Calculated properties

trigonal Eu$_2$O$_2$S (P-3m1) was studied in r2SCAN meta-GGA, where its size of the S NMR quadrupolar coupling C$_Q$ equals 5.62 MHz and its highest zero-field quadrupole resonance frequency of the S nuclei equals 2.81 MHz.
Within r2SCAN meta-GGA, orthorhombic TiNi$_4$Zn$_3$ (Pmma) is found to have a d$_{NN}$(Ni–Zn) of 2.48 Å and a d$_{NN}$(Ti–Ni) of 2.53 Å.